Within PBEsol ΔSCF on r²SCAN+rVV10 geometries, a C atom (in C12H31N4W; bonded to 3 H and C; one of 6 alike) of reacted W(NtBu)2(NMe2)2 (turned into C12H31N4W (with H from the slab, on O)) on α-quartz SiO₂(0001) with a geminal silanol density of 9.7 nm⁻² (surface coverage 0.70 nm⁻²) (remark: not checked against measurements; other products may be lower) is found to have a core-level C 1s binding-energy shift (relative to C bonded to 3 H and C in gaseous W(NtBu)2(NMe2)2) of 0.12 eV.